According to WC, orthorhombic ordered In₀.₅AlGa₀.₅PBi [Amm2, No. 38] (remark: doubtful: it includes the strain energy of another functional's geometry) has an alloy formation enthalpy from the Amm2 parent compounds InGa₃P₂Bi₂ and InAl₃P₂Bi₂ of 1.004 meV/atom.